First-principles data

Sn_Si at the (112)[11̄0] symmetric tilt grain boundary in C11b MoSi₂, solute on the roomiest Si site, 0.82 nm² of boundary per solute atom by r2SCAN (remark: not checked against measurements) => segregation energy from substitutional solution in the MoSi₂ bulk (negative when the solute is bound) -0.66 eV
S substituting for Mo at the coincidence interface of tetragonal MoSi2(110) with N-terminated wurtzite AlN(000-1), Γ = 1/0.71 atoms/nm², 4:9 interface supercell, twisted by 0.1°, AlN lattice strained -2.8% and -3.1% by r2SCAN (remark: not checked against measurements; an idealized interface, with no sites tried inside the AlN; the solute relaxes over 1 Å off that site) => solute binding energy at the most stable site relative to a substitutional site in bulk MoSi₂, negative if bound -3.98 eV
Al substituting for Si at the coincidence interface of tetragonal MoSi2(110) with Ti-terminated TiN(111), substituting on the most open Si site, one solute atom per 0.71 nm², matched at 4:9 surface cells, rotated by 0.1°, TiN strained by 0.9% and 0.6% by r2SCAN (remark: not checked against measurements; an idealized interface, with no sites tried inside the TiN) => segregation energy from substitutional solution in the MoSi₂ bulk (negative when the solute is bound) 0.01 eV
B substituting for Si at the coincidence interface of tetragonal MoSi2(110) with Si-terminated 3C-SiC(111), substituting for Si 0.8 Å from the interface plane, one solute atom per 0.71 nm², matched at 4:9 surface cells, rotated by 0.1°, SiC strained by -2% and -2.3% by r2SCAN (remark: not checked against measurements; an idealized interface, with no sites tried inside the SiC) => segregation energy from substitutional solution in the MoSi₂ bulk (negative when the solute is bound) 0.04 eV
Cl substituting for Si at the coincidence interface of tetragonal MoSi2(110) with β-Si3N4(0001), substitutional at the Si site under greatest compression, 0.53 nm² per solute, 3:1 supercell matching, rotation 29.9°, in-plane strain in Si₃N₄ of 3.1% and 2.8% by r2SCAN (remark: not checked against measurements; an idealized interface, with no sites tried inside the Si3N4; the solute relaxes over 1 Å off that site) => segregation energy from substitutional solution in the MoSi₂ bulk (negative when the solute is bound) -1.00 eV
Mo substituting for Si at the coincidence interface of tetragonal MoSi2(110) with Ru(0001), one antisite atom per 1.24 nm², matched at 7:19 surface cells, rotated by 4.2°, Ru strained by 1.6% and 1.3% by r2SCAN (remark: not checked against measurements; an idealized interface, with no sites tried inside the Ru) => solute binding energy at the most stable site relative to a substitutional site in bulk MoSi₂, negative if bound -2.79 eV